BaGa$_2$Se$_4$ (Cccm), gallium self-interstitial, at the allowed chemical potentials that minimize its formation energy by r2SCAN+rVV10 with HSE06 band edges (remark: further charges may be stable) → ΔE$_f$(q = +3) with the Fermi energy at the VBM -0.70 eV, ΔE$_f$(q = +2) with the Fermi energy at the VBM -0.84 eV, ΔE$_f$(q = +1) with the Fermi energy at the VBM -0.87 eV, ΔE$_f$(q = 0) with the Fermi energy at the VBM 1.88 eV
diamond cubic Si (Fd$\bar{3}$m), tantalum at an interstitial site, at the allowed chemical potentials that minimize its formation energy by r2SCAN with HSE06 band edges → ΔE$_f$(q = +3) with the Fermi energy at the VBM 4.02 eV, ΔE$_f$(q = +2) with the Fermi energy at the VBM 3.44 eV, ΔE$_f$(q = +1) with the Fermi energy at the VBM 3.70 eV, ΔE$_f$(q = 0) with the Fermi energy at the VBM 4.34 eV, ΔE$_f$(q = -1) with the Fermi energy at the VBM 5.36 eV
InVO$_4$-V, indium vacancy, at the allowed chemical potentials that minimize its formation energy by r2SCAN with HSE06 band edges → ΔE$_f$(q = -3) with the Fermi energy at the VBM 8.55 eV
ZnPtF$_6$ (R$\bar{3}$), fluorine self-interstitial, at the allowed chemical potentials that minimize its formation energy by r2SCAN with HSE06 band edges (remark: further charges may be stable) → ΔE$_f$(q = 0) with the Fermi energy at the VBM 2.22 eV, ΔE$_f$(q = -1) with the Fermi energy at the VBM 4.68 eV
Hf$_2$(CN$_2$)N$_2$ (P$\bar{3}$m1), substitutional aluminum impurity at the hafnium site, host decomposition products as atomic reservoirs by r2SCAN with HSE06 band edges → ΔE$_f$(q = +1) with the Fermi energy at the VBM 2.62 eV, ΔE$_f$(q = 0) with the Fermi energy at the VBM 2.77 eV, ΔE$_f$(q = -1) with the Fermi energy at the VBM 3.13 eV
Li$_4$Ca(BO$_3$)$_2$ (Pnnm), substitutional fluorine impurity at the oxygen site, 4g site at (0.25, 0.86, 0), under growth conditions most favorable to the defect by r2SCAN with HSE06 band edges (remark: further charges may be stable) → ΔE$_f$(q = +1) with the Fermi energy at the VBM -2.44 eV, ΔE$_f$(q = 0) with the Fermi energy at the VBM 2.41 eV, ΔE$_f$(q = -1) with the Fermi energy at the VBM 7.18 eV
theta-Al$_2$O$_3$, substitutional gallium impurity at the aluminum site, most favourable growth environment for this defect, position 4i, (x, y, z) = (0.09, 0, 0.3) by r2SCAN with HSE06 band edges → ΔE$_f$(q = 0) with the Fermi energy at the VBM 0.11 eV, ΔE$_f$(q = -1) with the Fermi energy at the VBM 6.90 eV, ΔE$_f$(q = -2) with the Fermi energy at the VBM 13.80 eV
Ag2CdSnS4 (I-42m), N on S's site, in the growth that favours it most by r2SCAN+rVV10 with HSE06 band edges → ΔE$_f$(q = +1) with the Fermi energy at the VBM 4.17 eV, ΔE$_f$(q = 0) with the Fermi energy at the VBM 3.50 eV, ΔE$_f$(q = -1) with the Fermi energy at the VBM 4.31 eV
Hf$_3$O$_3$N$_2$ (Cm), hafnium vacancy, 2a site (0.06, 0, 0.69), most favorable growth conditions for the defect by r2SCAN with HSE06 band edges → ΔE$_f$(q = +3) with the Fermi energy at the VBM 4.99 eV, ΔE$_f$(q = +2) with the Fermi energy at the VBM 5.29 eV, ΔE$_f$(q = +1) with the Fermi energy at the VBM 6.46 eV, ΔE$_f$(q = -2) with the Fermi energy at the VBM 12.38 eV, ΔE$_f$(q = -3) with the Fermi energy at the VBM 13.89 eV, ΔE$_f$(q = -4) with the Fermi energy at the VBM 15.81 eV
MgZnSe2 (R3m), Mg on Zn's site, in the growth that favours it most by r2SCAN+rVV10 with HSE06 band edges → ΔE$_f$(q = 0) with the Fermi energy at the VBM -0.01 eV
Ba2MgB6O12 (R-3), Li on Mg's site, in the growth that favours it most by r2SCAN with HSE06 band edges (remark: further charges may be stable) → ΔE$_f$(q = 0) with the Fermi energy at the VBM 2.71 eV, ΔE$_f$(q = -1) with the Fermi energy at the VBM 4.42 eV
ullmannite-type IrSbSe, substitutional phosphorus impurity at the selenium site, at the allowed chemical potentials that minimize its formation energy by r2SCAN with HSE06 band edges → ΔE$_f$(q = 0) with the Fermi energy at the VBM 1.50 eV, ΔE$_f$(q = -1) with the Fermi energy at the VBM 1.51 eV